{"formula": "cubic NiCd", "sg": "Fd-3m", "xc": "r2SCAN", "net magnetic moment μ [μB/atom]": 0.2}
{"formula": "monoclinic CsNiPaSe3", "sg": "P21/m", "xc": "r2SCAN+rVV10", "net magnetic moment μ [μB/atom]": 0.0}
{"formula": "triclinic Li2Cr5(PO4)4", "sg": "P-1", "xc": "r2SCAN+U", "net magnetic moment μ [μB/atom]": 0.0}
{"formula": "Sr2MnPt3Ge4", "sg": "P-4m2", "xc": "r2SCAN", "net magnetic moment μ [μB/atom]": 0.4}
{"formula": "monoclinic K2Na3OsO6", "sg": "C2/m", "xc": "r2SCAN", "net magnetic moment μ [μB/atom]": 0.0}
{"formula": "cubic Ta3CoAl2C", "sg": "Fd-3m", "xc": "r2SCAN", "net magnetic moment μ [μB/atom]": 0.0}
{"formula": "Ba3U2NpO9", "sg": "P-3m1", "xc": "r2SCAN+U", "net magnetic moment μ [μB/atom]": 0.5}
{"formula": "monoclinic ScMo2Mn9", "sg": "C2", "xc": "r2SCAN", "net magnetic moment μ [μB/atom]": 0.0}
{"formula": "Fe4GeO8", "sg": "C2/m", "xc": "r2SCAN+U", "net magnetic moment μ [μB/atom]": 0.0}
{"formula": "cubic Cs2CaPuBr6", "sg": "Fm-3m", "xc": "r2SCAN+rVV10", "net magnetic moment μ [μB/atom]": 0.6}
{"formula": "CuNpF6", "sg": "P-1", "xc": "r2SCAN", "net magnetic moment μ [μB/atom]": 0.2}
{"formula": "orthorhombic VCrAs2", "sg": "Pmc21", "xc": "r2SCAN", "net magnetic moment μ [μB/atom]": 0.0}